Simulation summary

r2SCAN+rVV10 predicts that a shorted capacitor of wurtzite Al0.67Sc0.33N (0001) between Mo(110) electrodes (8 cation planes thick, ordered alloy with zigzag chains of the rarer cation, bcc Mo strained to fit the film, abrupt single-domain model, with Ta in place of the metal of the electrode's first plane at its top interface, polarized toward the top interface, at the interface that the polarization points toward) (remark: not checked against measurements) has an areal density of Sc(film)–Ta(electrode) contacts of 18.1 per nm², a closest Sc(film)···Ta(electrode) contact of 2.94 angstrom and a mean interfacial bond length between film Sc and electrode Ta of 3.61 angstrom.